formula; space group; system; functional; result
Ga₅Co₂Ge; Pnnm; (001) surface plane; PET-MAD, on a structure that it relaxed and DFT didn't; E_ads(H) (MLIP relaxation and energy) -0.51 eV
CuO; P42/mmc; (101) surface; learned potential, on a structure that it relaxed and DFT didn't; "E_ads(H) (MLIP relaxation and energy) -1.35 eV; ΔE_ads of OH (ML potential for both geometry optimisation and energy) 0.29 eV; adsorption energy difference E_ads(H) − E_ads(OH) from MLIP relaxations -1.64 eV"